TiBa<sub>2</sub>OS<sub>3</sub> [Immm]
functional: DFT-PBEsol
heat of formation: -2.18 eV per atom

AlPtFeMn [F-43m]
functional: DFT-PBEsol
heat of formation: -0.41 eV per atom

ordered AuSn<sub>0.25</sub>Ge<sub>0.75</sub>As [P1]
functional: DFT-PBEsol
heat of formation: -0.07 eV per atom

MnCaBrCl<sub>5</sub> [P1]
functional: r²SCAN+rVV10
heat of formation: -1.75 eV per atom